Relaxed structures from a DFT study of these cases, among others:
- a bilayer of WSiGeN4 (N-Ge-N-W-N-Si-N from the bottom) on MoSi2N4 in AbBcBbA BaAcAaB stacking; sites lettered from the bottom, anions in capitals, strained to a common lattice
- a bilayer of WSiGeN4 (N-Ge-N-W-N-Si-N from the bottom) on MoSi2N4 in AbBcBbA CbBaBbC stacking; sites lettered from the bottom, anions in capitals, strained to a common lattice
- a bilayer of WSiGeN4 (N-Ge-N-W-N-Si-N from the bottom) on MoSi2N4 midway between AbBcBbA BaAcAaB and AbBcBbA CbBaBbC stacking; sites lettered from the bottom, anions in capitals, strained to a common lattice
- a bilayer of WSiGeN4 (N-Ge-N-W-N-Si-N from the bottom) on MoSi2N4 in AbBcBbA AcCbCcA stacking; sites lettered from the bottom, anions in capitals, strained to a common lattice
- a bilayer of WSiGeN4 (N-Ge-N-W-N-Si-N from the bottom) on MoSi2N4 sliding from AbBcBbA BaAcAaB to AbBcBbA CbBaBbC stacking; sites lettered from the bottom, anions in capitals, strained to a common lattice
- a bilayer of WSiGeN4 (N-Ge-N-W-N-Si-N from the bottom) on MoSi2N4 with its upper layer shifted 1/6 of the cell's long diagonal from AbBcBbA AcCbCcA stacking; sites lettered from the bottom, anions in capitals, strained to a common lattice
- a bilayer of WSiGeN4 (N-Ge-N-W-N-Si-N from the bottom) on MoSi2N4 with its upper layer shifted 5/12 of the cell's long diagonal from AbBcBbA AcCbCcA stacking; sites lettered from the bottom, anions in capitals, strained to a common lattice
- a bilayer of WSiGeN4 (N-Ge-N-W-N-Si-N from the bottom) on MoSi2N4 with its upper layer shifted 7/12 of the cell's long diagonal from AbBcBbA AcCbCcA stacking; sites lettered from the bottom, anions in capitals, strained to a common lattice

They can include metastable forms, forms that only their symmetry keeps from distorting, and reference structures, such as a clean host or a free molecule. Many lattices were held, and may come from another functional.

A free-standing sheet (1 Ge, 1 Mo, 8 N, 3 Si and 1 W atoms), relaxed in r2SCAN+rVV10:
14
Lattice="2.5262 -1.4585 0 2.5262 1.4585 0 0 0 32" pbc="T T F"
N 0 0 7.236
Si 1.684 0 7.72
N 1.684 0 9.456
Mo 3.368 0 10.695
N 1.684 0 11.935
Si 1.684 0 13.67
N 0 0 14.153
N 0 0 17.564
Ge 3.368 0 18.205
N 3.368 0 20.054
W 1.684 0 21.298
N 3.368 0 22.546
Si 3.368 0 24.282
N 0 0 24.765

A free-standing sheet (1 Ge, 1 Mo, 8 N, 3 Si and 1 W atoms), relaxed in r2SCAN+rVV10 with the layers' lateral shift held:
14
Lattice="2.5262 -1.4585 0 2.5262 1.4585 0 0 0 32" pbc="T T F"
N 0.012 0 7.365
Si 1.696 0 7.85
N 1.689 0 9.586
Mo 3.371 0 10.825
N 1.684 0 12.064
Si 1.669 0 13.8
N 5.036 0 14.282
N 0.863 0 17.435
Ge 4.23 0 18.075
N 4.208 0 19.924
W 2.521 0 21.168
N 4.203 0 22.417
Si 4.198 0 24.152
N 0.829 0 24.635

A free-standing sheet (1 Ge, 1 Mo, 8 N, 3 Si and 1 W atoms), relaxed in r2SCAN+rVV10:
14
Lattice="2.5262 -1.4585 0 2.5262 1.4585 0 0 0 32" pbc="T T F"
N 0 0 7.522
Si 1.684 0 8.007
N 1.684 0 9.743
Mo 3.368 0 10.982
N 1.684 0 12.221
Si 1.684 0 13.957
N 0 0 14.438
N 1.684 0 17.281
Ge 0 0 17.918
N 0 0 19.767
W 3.368 0 21.011
N 0 0 22.26
Si 0 0 23.995
N 1.684 0 24.478

A free-standing sheet (1 Ge, 1 Mo, 8 N, 3 Si and 1 W atoms), relaxed in r2SCAN+rVV10 with the layers' lateral shift held:
14
Lattice="2.5262 -1.4585 0 2.5262 1.4585 0 0 0 32" pbc="T T F"
N 5.044 0 7.483
Si 1.676 0 7.968
N 1.68 0 9.705
Mo 3.366 0 10.944
N 1.684 0 12.183
Si 1.695 0 13.919
N 0.011 0 14.401
N 2.092 0 17.318
Ge 0.408 0 17.956
N 0.423 0 19.805
W 3.793 0 21.049
N 0.426 0 22.298
Si 0.429 0 24.033
N 2.113 0 24.516

A free-standing sheet (1 Ge, 1 Mo, 8 N, 3 Si and 1 W atoms), relaxed in r2SCAN+rVV10 with the layers' lateral shift held:
14
Lattice="2.5262 -1.4585 0 2.5262 1.4585 0 0 0 32" pbc="T T F"
N 5.048 0 7.431
Si 1.679 0 7.916
N 1.682 0 9.652
Mo 3.367 0 10.891
N 1.684 0 12.131
Si 1.691 0 13.866
N 0.007 0 14.349
N 2.518 0 17.369
Ge 0.834 0 18.009
N 0.843 0 19.858
W 4.213 0 21.102
N 0.845 0 22.35
Si 0.847 0 24.086
N 2.531 0 24.569

A free-standing sheet (1 Ge, 1 Mo, 8 N, 3 Si and 1 W atoms), relaxed in r2SCAN+rVV10 with the layers' lateral shift held:
14
Lattice="2.5262 -1.4585 0 2.5262 1.4585 0 0 0 32" pbc="T T F"
N 0 0 7.42
Si 1.684 0 7.905
N 1.684 0 9.641
Mo 3.368 0 10.88
N 1.684 0 12.119
Si 1.685 0 13.855
N 0 0 14.338
N 2.947 0 17.38
Ge 1.262 0 18.02
N 1.263 0 19.869
W 4.632 0 21.113
N 1.263 0 22.362
Si 1.263 0 24.097
N 2.948 0 24.58

A free-standing sheet (1 Ge, 1 Mo, 8 N, 3 Si and 1 W atoms), relaxed in r2SCAN+rVV10:
14
Lattice="2.5262 -1.4585 0 2.5262 1.4585 0 0 0 32" pbc="T T F"
N 0 0 7.425
Si 1.684 0 7.91
N 1.684 0 9.646
Mo 3.368 0 10.885
N 1.684 0 12.124
Si 1.684 0 13.86
N 0 0 14.344
N 3.368 0 17.374
Ge 1.684 0 18.015
N 1.684 0 19.864
W 0 0 21.108
N 1.684 0 22.357
Si 1.684 0 24.092
N 3.368 0 24.575

A free-standing sheet (1 Ge, 1 Mo, 8 N, 3 Si and 1 W atoms), relaxed in r2SCAN+rVV10 with the layers' lateral shift held:
14
Lattice="2.5262 -1.4585 0 2.5262 1.4585 0 0 0 32" pbc="T T F"
N 5.046 0 7.334
Si 1.677 0 7.819
N 1.681 0 9.555
Mo 3.367 0 10.794
N 1.684 0 12.033
Si 1.692 0 13.769
N 0.01 0 14.252
N 4.2 0 17.466
Ge 2.517 0 18.106
N 2.527 0 19.955
W 0.845 0 21.199
N 2.53 0 22.448
Si 2.533 0 24.183
N 4.217 0 24.666

A free-standing sheet (1 Ge, 1 Mo, 8 N, 3 Si and 1 W atoms), relaxed in rev-vdW-DF2:
14
Lattice="2.5377 -1.4652 0 2.5377 1.4652 0 0 0 32" pbc="T T F"
N 0 0 7.188
Si 1.692 0 7.679
N 1.692 0 9.426
Mo 3.384 0 10.664
N 1.692 0 11.902
Si 1.692 0 13.649
N 0 0 14.139
N 0 0 17.564
Ge 3.384 0 18.22
N 3.384 0 20.083
W 1.692 0 21.328
N 3.384 0 22.577
Si 3.384 0 24.323
N 0 0 24.812

A free-standing sheet (1 Ge, 1 Mo, 8 N, 3 Si and 1 W atoms), relaxed in rev-vdW-DF2 with the layers' lateral shift held:
14
Lattice="2.5377 -1.4652 0 2.5377 1.4652 0 0 0 32" pbc="T T F"
N 0.01 0 7.312
Si 1.702 0 7.803
N 1.696 0 9.55
Mo 3.386 0 10.788
N 1.692 0 12.026
Si 1.679 0 13.773
N 5.061 0 14.263
N 0.866 0 17.441
Ge 4.249 0 18.097
N 4.227 0 19.959
W 2.533 0 21.204
N 4.223 0 22.453
Si 4.217 0 24.199
N 0.834 0 24.688

A free-standing sheet (1 Ge, 1 Mo, 8 N, 3 Si and 1 W atoms), relaxed in rev-vdW-DF2:
14
Lattice="2.5377 -1.4652 0 2.5377 1.4652 0 0 0 32" pbc="T T F"
N 0 0 7.474
Si 1.692 0 7.965
N 1.692 0 9.711
Mo 3.384 0 10.95
N 1.692 0 12.188
Si 1.692 0 13.935
N 0 0 14.423
N 1.692 0 17.281
Ge 0 0 17.935
N 0 0 19.797
W 3.384 0 21.042
N 0 0 22.291
Si 0 0 24.037
N 1.692 0 24.526

A free-standing sheet (1 Ge, 1 Mo, 8 N, 3 Si and 1 W atoms), relaxed in rev-vdW-DF2 with the layers' lateral shift held:
14
Lattice="2.5377 -1.4652 0 2.5377 1.4652 0 0 0 32" pbc="T T F"
N 5.068 0 7.439
Si 1.684 0 7.93
N 1.688 0 9.676
Mo 3.382 0 10.915
N 1.692 0 12.153
Si 1.702 0 13.899
N 0.011 0 14.388
N 2.099 0 17.316
Ge 0.408 0 17.97
N 0.425 0 19.832
W 3.811 0 21.077
N 0.428 0 22.326
Si 0.432 0 24.072
N 2.124 0 24.561

A free-standing sheet (1 Ge, 1 Mo, 8 N, 3 Si and 1 W atoms), relaxed in rev-vdW-DF2 with the layers' lateral shift held:
14
Lattice="2.5377 -1.4652 0 2.5377 1.4652 0 0 0 32" pbc="T T F"
N 5.071 0 7.38
Si 1.687 0 7.871
N 1.689 0 9.618
Mo 3.382 0 10.856
N 1.692 0 12.094
Si 1.699 0 13.841
N 0.007 0 14.331
N 2.528 0 17.373
Ge 0.836 0 18.029
N 0.848 0 19.891
W 4.232 0 21.136
N 0.849 0 22.385
Si 0.852 0 24.131
N 2.544 0 24.62

A free-standing sheet (1 Ge, 1 Mo, 8 N, 3 Si and 1 W atoms), relaxed in rev-vdW-DF2 with the layers' lateral shift held:
14
Lattice="2.5377 -1.4652 0 2.5377 1.4652 0 0 0 32" pbc="T T F"
N 5.075 0 7.366
Si 1.691 0 7.857
N 1.692 0 9.604
Mo 3.383 0 10.842
N 1.692 0 12.08
Si 1.693 0 13.826
N 0.001 0 14.317
N 2.96 0 17.386
Ge 1.267 0 18.043
N 1.269 0 19.905
W 4.653 0 21.15
N 1.269 0 22.399
Si 1.27 0 24.145
N 2.961 0 24.634

A free-standing sheet (1 Ge, 1 Mo, 8 N, 3 Si and 1 W atoms), relaxed in rev-vdW-DF2:
14
Lattice="2.5377 -1.4652 0 2.5377 1.4652 0 0 0 32" pbc="T T F"
N 0 0 7.371
Si 1.692 0 7.862
N 1.692 0 9.608
Mo 3.384 0 10.847
N 1.692 0 12.085
Si 1.692 0 13.831
N 0 0 14.322
N 3.384 0 17.381
Ge 1.692 0 18.038
N 1.692 0 19.901
W 0 0 21.145
N 1.692 0 22.394
Si 1.692 0 24.14
N 3.384 0 24.629

A free-standing sheet (1 Ge, 1 Mo, 8 N, 3 Si and 1 W atoms), relaxed in rev-vdW-DF2 with the layers' lateral shift held:
14
Lattice="2.5377 -1.4652 0 2.5377 1.4652 0 0 0 32" pbc="T T F"
N 5.07 0 7.281
Si 1.686 0 7.772
N 1.689 0 9.518
Mo 3.382 0 10.757
N 1.692 0 11.995
Si 1.699 0 13.741
N 0.008 0 14.232
N 4.219 0 17.471
Ge 2.528 0 18.128
N 2.539 0 19.991
W 0.848 0 21.235
N 2.541 0 22.484
Si 2.544 0 24.23
N 4.236 0 24.719

A free-standing sheet (1 Ge, 1 Mo, 8 N, 3 Si and 1 W atoms), relaxed in optB86b-vdW:
14
Lattice="2.5369 -1.4647 0 2.5369 1.4647 0 0 0 32" pbc="T T F"
N 0 0 7.19
Si 1.691 0 7.684
N 1.691 0 9.431
Mo 3.382 0 10.669
N 1.691 0 11.908
Si 1.691 0 13.655
N 0 0 14.148
N 0 0 17.557
Ge 3.382 0 18.216
N 3.382 0 20.077
W 1.691 0 21.322
N 3.382 0 22.571
Si 3.382 0 24.318
N 0 0 24.81

A free-standing sheet (1 Ge, 1 Mo, 8 N, 3 Si and 1 W atoms), relaxed in optB86b-vdW with the layers' lateral shift held:
14
Lattice="2.5369 -1.4647 0 2.5369 1.4647 0 0 0 32" pbc="T T F"
N 0.011 0 7.314
Si 1.702 0 7.808
N 1.696 0 9.555
Mo 3.385 0 10.793
N 1.691 0 12.032
Si 1.677 0 13.779
N 5.058 0 14.272
N 0.867 0 17.434
Ge 4.248 0 18.092
N 4.225 0 19.953
W 2.532 0 21.198
N 4.221 0 22.447
Si 4.215 0 24.194
N 0.833 0 24.686

A free-standing sheet (1 Ge, 1 Mo, 8 N, 3 Si and 1 W atoms), relaxed in optB86b-vdW:
14
Lattice="2.5369 -1.4647 0 2.5369 1.4647 0 0 0 32" pbc="T T F"
N 0 0 7.476
Si 1.691 0 7.97
N 1.691 0 9.717
Mo 3.382 0 10.955
N 1.691 0 12.194
Si 1.691 0 13.941
N 0 0 14.431
N 1.691 0 17.276
Ge 0 0 17.93
N 0 0 19.791
W 3.382 0 21.036
N 0 0 22.286
Si 0 0 24.032
N 1.691 0 24.524

A free-standing sheet (1 Ge, 1 Mo, 8 N, 3 Si and 1 W atoms), relaxed in optB86b-vdW with the layers' lateral shift held:
14
Lattice="2.5369 -1.4647 0 2.5369 1.4647 0 0 0 32" pbc="T T F"
N 5.066 0 7.44
Si 1.683 0 7.934
N 1.688 0 9.681
Mo 3.38 0 10.919
N 1.691 0 12.158
Si 1.702 0 13.905
N 0.011 0 14.396
N 2.098 0 17.31
Ge 0.407 0 17.966
N 0.425 0 19.827
W 3.809 0 21.072
N 0.428 0 22.322
Si 0.432 0 24.068
N 2.124 0 24.56

A free-standing sheet (1 Ge, 1 Mo, 8 N, 3 Si and 1 W atoms), relaxed in optB86b-vdW with the layers' lateral shift held:
14
Lattice="2.5369 -1.4647 0 2.5369 1.4647 0 0 0 32" pbc="T T F"
N 5.069 0 7.383
Si 1.686 0 7.876
N 1.689 0 9.623
Mo 3.381 0 10.862
N 1.691 0 12.1
Si 1.698 0 13.847
N 0.007 0 14.34
N 2.527 0 17.366
Ge 0.836 0 18.023
N 0.847 0 19.885
W 4.231 0 21.13
N 0.849 0 22.379
Si 0.852 0 24.125
N 2.543 0 24.617

A free-standing sheet (1 Ge, 1 Mo, 8 N, 3 Si and 1 W atoms), relaxed in optB86b-vdW with the layers' lateral shift held:
14
Lattice="2.5369 -1.4647 0 2.5369 1.4647 0 0 0 32" pbc="T T F"
N 0 0 7.367
Si 1.691 0 7.861
N 1.691 0 9.608
Mo 3.382 0 10.846
N 1.691 0 12.085
Si 1.692 0 13.831
N 0.001 0 14.325
N 2.959 0 17.381
Ge 1.267 0 18.039
N 1.269 0 19.901
W 4.651 0 21.145
N 1.269 0 22.395
Si 1.269 0 24.141
N 2.96 0 24.633

A free-standing sheet (1 Ge, 1 Mo, 8 N, 3 Si and 1 W atoms), relaxed in optB86b-vdW:
14
Lattice="2.5369 -1.4647 0 2.5369 1.4647 0 0 0 32" pbc="T T F"
N 0 0 7.372
Si 1.691 0 7.866
N 1.691 0 9.613
Mo 3.382 0 10.852
N 1.691 0 12.09
Si 1.691 0 13.837
N 0 0 14.331
N 3.382 0 17.375
Ge 1.691 0 18.034
N 1.691 0 19.895
W 0 0 21.14
N 1.691 0 22.389
Si 1.691 0 24.136
N 3.382 0 24.627

A free-standing sheet (1 Ge, 1 Mo, 8 N, 3 Si and 1 W atoms), relaxed in optB86b-vdW with the layers' lateral shift held:
14
Lattice="2.5369 -1.4647 0 2.5369 1.4647 0 0 0 32" pbc="T T F"
N 5.068 0 7.283
Si 1.685 0 7.776
N 1.689 0 9.523
Mo 3.381 0 10.762
N 1.691 0 12
Si 1.699 0 13.747
N 0.009 0 14.241
N 4.216 0 17.465
Ge 2.526 0 18.123
N 2.538 0 19.985
W 0.848 0 21.23
N 2.541 0 22.479
Si 2.544 0 24.225
N 4.235 0 24.717

A free-standing sheet (1 Ge, 1 Mo, 8 N, 3 Si and 1 W atoms), relaxed in LDA:
14
Lattice="2.5156 -1.4524 0 2.5156 1.4524 0 0 0 32" pbc="T T F"
N 0 0 7.201
Si 1.677 0 7.685
N 1.677 0 9.419
Mo 3.354 0 10.642
N 1.677 0 11.865
Si 1.677 0 13.599
N 0 0 14.083
N 0 0 17.634
Ge 3.354 0 18.273
N 3.354 0 20.117
W 1.677 0 21.349
N 3.354 0 22.584
Si 3.354 0 24.317
N 0 0 24.799

A free-standing sheet (1 Ge, 1 Mo, 8 N, 3 Si and 1 W atoms), relaxed in LDA with the layers' lateral shift held:
14
Lattice="2.5156 -1.4524 0 2.5156 1.4524 0 0 0 32" pbc="T T F"
N 0.008 0 7.366
Si 1.685 0 7.85
N 1.681 0 9.584
Mo 3.356 0 10.807
N 1.677 0 12.03
Si 1.667 0 13.764
N 5.02 0 14.247
N 0.854 0 17.47
Ge 4.207 0 18.109
N 4.19 0 19.952
W 2.512 0 21.184
N 4.188 0 22.419
Si 4.183 0 24.152
N 0.829 0 24.635

A free-standing sheet (1 Ge, 1 Mo, 8 N, 3 Si and 1 W atoms), relaxed in LDA:
14
Lattice="2.5156 -1.4524 0 2.5156 1.4524 0 0 0 32" pbc="T T F"
N 0 0 7.579
Si 1.677 0 8.063
N 1.677 0 9.797
Mo 3.354 0 11.02
N 1.677 0 12.243
Si 1.677 0 13.977
N 0 0 14.457
N 1.677 0 17.26
Ge 0 0 17.895
N 0 0 19.739
W 3.354 0 20.971
N 0 0 22.206
Si 0 0 23.939
N 1.677 0 24.421

A free-standing sheet (1 Ge, 1 Mo, 8 N, 3 Si and 1 W atoms), relaxed in LDA with the layers' lateral shift held:
14
Lattice="2.5156 -1.4524 0 2.5156 1.4524 0 0 0 32" pbc="T T F"
N 5.023 0 7.53
Si 1.669 0 8.014
N 1.673 0 9.748
Mo 3.352 0 10.971
N 1.677 0 12.195
Si 1.688 0 13.929
N 0.012 0 14.41
N 2.081 0 17.307
Ge 0.404 0 17.944
N 0.422 0 19.788
W 3.777 0 21.019
N 0.425 0 22.254
Si 0.429 0 23.988
N 2.106 0 24.47

A free-standing sheet (1 Ge, 1 Mo, 8 N, 3 Si and 1 W atoms), relaxed in LDA with the layers' lateral shift held:
14
Lattice="2.5156 -1.4524 0 2.5156 1.4524 0 0 0 32" pbc="T T F"
N 5.026 0 7.457
Si 1.672 0 7.941
N 1.675 0 9.675
Mo 3.353 0 10.899
N 1.677 0 12.122
Si 1.684 0 13.856
N 0.007 0 14.338
N 2.506 0 17.379
Ge 0.828 0 18.017
N 0.84 0 19.861
W 4.195 0 21.092
N 0.842 0 22.327
Si 0.845 0 24.061
N 2.522 0 24.543

A free-standing sheet (1 Ge, 1 Mo, 8 N, 3 Si and 1 W atoms), relaxed in LDA with the layers' lateral shift held:
14
Lattice="2.5156 -1.4524 0 2.5156 1.4524 0 0 0 32" pbc="T T F"
N 5.03 0 7.423
Si 1.676 0 7.907
N 1.677 0 9.641
Mo 3.354 0 10.865
N 1.677 0 12.088
Si 1.679 0 13.822
N 0.001 0 14.305
N 2.933 0 17.412
Ge 1.256 0 18.051
N 1.258 0 19.895
W 4.613 0 21.126
N 1.259 0 22.361
Si 1.259 0 24.095
N 2.936 0 24.577

A free-standing sheet (1 Ge, 1 Mo, 8 N, 3 Si and 1 W atoms), relaxed in LDA:
14
Lattice="2.5156 -1.4524 0 2.5156 1.4524 0 0 0 32" pbc="T T F"
N 0 0 7.427
Si 1.677 0 7.911
N 1.677 0 9.645
Mo 3.354 0 10.868
N 1.677 0 12.092
Si 1.677 0 13.825
N 0 0 14.309
N 3.354 0 17.408
Ge 1.677 0 18.047
N 1.677 0 19.891
W 0 0 21.122
N 1.677 0 22.357
Si 1.677 0 24.091
N 3.354 0 24.573

A free-standing sheet (1 Ge, 1 Mo, 8 N, 3 Si and 1 W atoms), relaxed in LDA with the layers' lateral shift held:
14
Lattice="2.5156 -1.4524 0 2.5156 1.4524 0 0 0 32" pbc="T T F"
N 5.028 0 7.322
Si 1.673 0 7.806
N 1.676 0 9.54
Mo 3.353 0 10.763
N 1.677 0 11.986
Si 1.681 0 13.72
N 0.005 0 14.204
N 4.186 0 17.513
Ge 2.509 0 18.153
N 2.516 0 19.996
W 0.84 0 21.228
N 2.518 0 22.463
Si 2.52 0 24.196
N 4.197 0 24.678

A free-standing sheet (1 Ge, 1 Mo, 8 N, 3 Si and 1 W atoms), relaxed in r2SCAN+rVV10 with the layers' lateral shift held:
14
Lattice="2.5262 -1.4585 0 2.5262 1.4585 0 0 0 32" pbc="T T F"
N 2.522 1.449 7.412
Si 1.68 -0.009 7.896
N 1.682 -0.004 9.632
Mo 3.367 -0.002 10.872
N 1.684 0 12.111
Si 1.69 0.012 13.846
N 2.532 -1.446 14.329
N 2.519 0.349 17.389
Ge 0.835 0.35 18.029
N 0.843 0.367 19.877
W 4.212 0.368 21.121
N 0.845 0.37 22.37
Si 0.846 0.374 24.105
N 2.531 0.374 24.588
